formula & symmetry & case & method & remark & result & observed \\
\hline
InAlPSb & P3m1 & - & LAK & - & calculated E$_{gap}$ 0.0 eV & - \\
SrCa3O4 & C2/m & (010) surface, 6.9 Å film & DFT (PBEsol) & - & mean nearest-neighbour (NN) spacing 2.233 Å; separation of the film's two opposite outermost atomic planes 5.320 Å; closest atom–atom distance 2.201 Å & - \\
ordered TiSi$_{0.5}$Ge$_{1.5}$ (100) surface & C2, No. 5 & 4.3 Å film & DFT (LDA) & - & surface energy per unit area 1.5 J/m2 & - \\
SiC & Pmma & (100) surface, 6.0 Å film & DFT (r2SCAN) & - & calculated E$_{gap}$ 0.0 eV & bulk SiC (4H, P63mc): band gap = 3.26 eV (indirect) \\
ordered Hf$_{0.25}$Zr$_{0.75}$O$_2$ & P$\bar{4}$2m, No. 111 & neutral $\mathrm{Cu_{i}}$, 24-atom cell, from the pure elements & MACE-MPA-0 (machine-learned potential) & - & defect formation energy 4.7 eV & - \\
In$_3$Al$_2$GaN$_6$ & P31m, No. 157 & - & DFT (LDA) & - & maximum zone-centre vibrational frequency of the computational cell 717.6 cm-1; excess enthalpy over a mechanical mixture of P3m1 InAlN$_2$ and P3m1 InGaN$_2$ -0.685 meV per atom; hole conductivity effective mass (directional harmonic mean) 0.388 m₀; Hill-averaged shear modulus G$_H$ 77.29 GPa; polycrystalline Young's modulus (Hill) 201.3 GPa; ν$_H$ 0.302 & - \\
Li6AsPO8 & Pm & - & DFT (PBEsol) & doubtful & hole conductivity effective mass (directional harmonic mean) 3.462 m₀ & - \\
SrBiO$_2$Br & Cmcm, No. 63 & - & DFT (PBE) & - & calculated E$_{gap}$ 3.2 eV & - \\
CdHg$_3$I$_5$Br$_3$ & Pmm2, No. 25 & - & MACE-MPA-0+D3(BJ) (machine-learned potential) & - & enthalpy of formation -0.7 eV atom⁻¹ & - \\
YScInN$_3$ & Imm2, No. 44 & - & PET-OMAD-S (machine-learned potential) & - & volume per atom 13 A^3/atom & - \\
YTaCl8 & P2 & - & PBE+D3(BJ) & doubtful & hole conductivity effective mass (directional harmonic mean) 2.552 m₀ & - \\
BaAg$_2$TiS$_4$ & I222, No. 23 & - & r²SCAN+SOC & - & hole conductivity effective mass (directional harmonic mean) 0.350 m₀ & - \\